Simulation summary

- cubic MgZrCo2 (space group Fm-3m), (1 1 0)-oriented surface, 8.6 Å slab: GGA-PBEsol surface energy 1.99 J/m^2
- YInGaN3, (100)-oriented film, ~11 Å thick, indexed on the ordered crystal's axes, outermost N replaced by Sb: r²SCAN E_vac − E_VBM 4.37 eV